First-principles data

Compound  Symmetry  System  Method  Result
Al2B5N6P  R3m  +3% biaxial strain in the (0001) plane  PET-OMat-S (machine-learned potential)  E(ε) − E(0) 23.33 meV per atom; average in-plane stress (tensile positive) 14.74 GPa
Cu$_2$CdSnSe$_3$Te  #8  -1.5% isotropic strain within the (010) plane  DFT-LDA  E(ε) − E(0) 3.660 meV per atom; average in-plane stress (tensile positive) -1.551 GPa
wurtzite CdS  #186  ε$_{biax}$ = +1.5% in the (11-20) plane, all other strains zero  r2SCAN meta-GGA  E(ε) − E(0) 3.961 meV per atom; average in-plane stress (tensile positive) 1.905 GPa
Pb$_3$CdSe$_4$  #12  -0.75% isotropic strain within the (010) plane  DFT-LDA  E(ε) − E(0) 0.926 meV per atom; average in-plane stress (tensile positive) -0.779 GPa
CsCl-type KH  #221  +1.2% isotropic strain within the (001) plane  optPBE-vdW  E(ε) − E(0) 0.679 meV per atom; average in-plane stress (tensile positive) 0.615 GPa
Be2PN3  Cmc21  +0.75% uniaxial strain along [001]  r2SCAN+D3(BJ)-ATM  E(ε) − E(0) 0.781 meV per atom; uniaxial normal stress (compression negative) 4.286 GPa
TiPtS$_2$Se$_2$  #156  uniaxial strain ε = -2% along [1-100]  r2SCAN+D3(BJ)  E(ε) − E(0) 3.353 meV per atom; uniaxial normal stress (compression negative) -2.534 GPa
GaAl$_2$As$_3$  #156  +1.6% isotropic strain within the (11-20) plane  GFN1-xTB (tight binding)  E(ε) − E(0) 4.151 meV per atom; average in-plane stress (tensile positive) 1.827 GPa